Simulation summary

crystal	symmetry	method	remark	result
Ta3AlC2	P63/mmc	DFT (r2SCAN)	-	bulk modulus 238 GPa
SrF2(111)/K2PtCl6(111)	-	r²SCAN+rVV10	-	work of separation W_sep 0.369 J m-2; shortest nearest-neighbor distance across the interface 2.54 angstrom; interfacial dipole energy 0.187 eV
Li2O(111) covered by Pt(001)	-	r²SCAN+rVV10	this method failed a lab check: a work of adhesion's change between two substrates	work of separation W_sep 1.09 J m-2; work of adhesion (limited to the metal's work of cohesion) 1.09 J m-2; contact angle 124 °
SnS2(0001)/Ca2SnO4(010) interface	-	r²SCAN+rVV10 with HSE06 band edges	-	valence band discontinuity ΔE_v (positive if higher in the film) -0.287 eV; conduction band discontinuity ΔE_c (positive if higher in the film) -2.48 eV